{"formula": "ordered Si0.5Ge0.5", "sg": "P63mc", "case": "V_Si⁰ (site 2 of 3), supercell of 36 atoms", "xc": "TM", "remark": "doubtful", "net spin moment of the cell [μB]": 0.227, "largest spin moment on one atom [μB]": 0.042}
{"formula": "K2MnI5", "sg": "I4mm", "case": "V_K⁰, supercell of 32 atoms", "xc": "r²SCAN", "net spin moment of the cell [μB]": 15, "largest spin moment on one atom [μB]": 4.083}
{"formula": "La2ZnCrO6", "sg": "R-3", "case": "Ga_Zn, 1/4 substitution", "xc": "MVS", "net spin moment of the cell [μB]": 9.004, "largest spin moment on one atom [μB]": 2.533}
{"formula": "wurtz-stannite copper zinc silicon sulfide", "case": "Sb_Si, 1/4 substitution", "xc": "BEEF-vdW", "net spin moment of the cell [μB]": 0.998, "largest spin moment on one atom [μB]": 0.137}
{"formula": "perovskite YTiO3", "case": "Ru_Ti, 1/8 substitution", "xc": "r²SCAN", "net spin moment of the cell [μB]": 6, "largest spin moment on one atom [μB]": 0.691}
{"formula": "CaZrTi2O7", "sg": "C2", "case": "P_O (site 3 of 4), 1/21 substitution", "xc": "GGA-PBEsol", "net spin moment of the cell [μB]": 1, "largest spin moment on one atom [μB]": 0.424}
{"formula": "Sr2FeNiO6", "sg": "Fm-3m", "case": "neutral Ni-on-Fe antisite, 40-atom cell", "xc": "HSE", "remark": "doubtful", "net spin moment of the cell [μB]": 12}
{"formula": "antiperovskite Cr3PtN", "case": "S_N, 1/8 substitution", "xc": "r²SCAN", "remark": "doubtful: the cells may be in different spin or electronic states, so their differences needn't come from the stated change", "net spin moment of the cell [μB]": 52.61}
{"formula": "chalcopyrite silver thiogallate", "case": "Mo_Ga, 1/10 substitution", "xc": "GGA-PBEsol", "net spin moment of the cell [μB]": 1, "largest spin moment on one atom [μB]": 0.563}
{"formula": "ordered InP0.5As0.25Sb0.25", "sg": "Pmm2", "case": "Ge_P (site 3 of 3), 1/8 substitution", "xc": "vdW-DF2", "remark": "doubtful", "net spin moment of the cell [μB]": 0.064, "largest spin moment on one atom [μB]": 0.013}
{"formula": "scheelite-type SrMoO4", "sg": "I41/a", "case": "Ag substituting for Sr, 1 in 4", "xc": "GGA-PBEsol", "net spin moment of the cell [μB]": 1, "largest spin moment on one atom [μB]": 0.384}
{"formula": "Zn3S2Se", "sg": "Cmc21", "case": "In substituting for Zn (site 3 of 3), 8.33% In", "xc": "EV93", "remark": "doubtful", "net spin moment of the cell [μB]": 0.330, "largest spin moment on one atom [μB]": 0.107}
{"formula": "MnZnTi2O6", "sg": "R3", "case": "neutral O vacancy (site 2 of 2), 40-atom cell", "xc": "GGA-PBEsol", "net spin moment of the cell [μB]": 20, "largest spin moment on one atom [μB]": 4.024}
{"formula": "AlBN2", "sg": "P-4m2", "case": "neutral B vacancy, 32-atom cell", "xc": "mBJ", "remark": "doubtful: the cell, or its vacuum, may be too small for this result", "net spin moment of the cell [μB]": 1, "largest spin moment on one atom [μB]": 0.389}
{"formula": "Sr2H3NO6", "sg": "P-62m", "case": "Si_N, with 25% silicon", "xc": "mBEEF", "net spin moment of the cell [μB]": 1, "largest spin moment on one atom [μB]": 0.093}
{"formula": "La2CN3Cl", "sg": "Cmmm", "case": "Te_Cl, 1/4 substitution", "xc": "r²SCAN", "remark": "doubtful", "net spin moment of the cell [μB]": 0.334, "largest spin moment on one atom [μB]": 0.139}
{"formula": "Al2GaB3N6", "sg": "P31m", "case": "V_B⁰, supercell of 36 atoms", "xc": "mBJ", "net spin moment of the cell [μB]": 3, "largest spin moment on one atom [μB]": 0.546}
{"formula": "Cr2AgSe4", "sg": "I41/amd", "case": "Cd_Ag, 1/4 substitution", "xc": "HSE", "net spin moment of the cell [μB]": 21.79, "largest spin moment on one atom [μB]": 3.146}
{"formula": "Zr3GeO8", "sg": "I-42m", "case": "neutral Li interstitial, 24-atom cell", "xc": "r2SCAN+D3(BJ)", "net spin moment of the cell [μB]": 1, "largest spin moment on one atom [μB]": 0.177}
{"formula": "V2CrGaO6", "sg": "R3", "case": "Pb_V (site 1 of 2), 1/8 substitution", "xc": "r2SCAN+rVV10", "net spin moment of the cell [μB]": 1, "largest spin moment on one atom [μB]": 2.451}
{"formula": "SrMnF6", "sg": "R-3m", "case": "Cl_F, 1/24 substitution", "xc": "r2SCAN+rVV10", "net spin moment of the cell [μB]": 12, "largest spin moment on one atom [μB]": 2.572}
{"formula": "Fe2PtNi", "sg": "I4/mmm", "case": "V_Fe⁰, supercell of 32 atoms", "xc": "HISS", "remark": "doubtful", "net spin moment of the cell [μB]": 57.29}
{"formula": "ordered ZnS0.25Se0.5Te0.25", "sg": "Amm2", "case": "Te_Zn⁰ (next to 2 S and 2 Se), supercell of 32 atoms", "xc": "GGA-PBEsol", "remark": "doubtful: the moment doesn't fit the electron count, so bands are partly filled on this k-mesh", "net spin moment of the cell [μB]": 0.666, "largest spin moment on one atom [μB]": 0.204}
{"formula": "Ca2SiS4 (calcium thiosilicate)", "sg": "Ama2", "case": "Si_S⁰ (5-fold site), supercell of 28 atoms", "xc": "r²SCAN", "net spin moment of the cell [μB]": 2, "largest spin moment on one atom [μB]": 0.451}